Computed values

Sr3Al2P4 (C2/c) by r2SCAN -> magnetic moment per atom 0.0 Bohr magnetons per atom
ordered Mg0.8Cd0.2Se (No. 156) by the study of doping limits (r2SCAN+rVV10, against HSE06's band edges) -> n-type doping limit (E_CBM − EF) -0.11 eV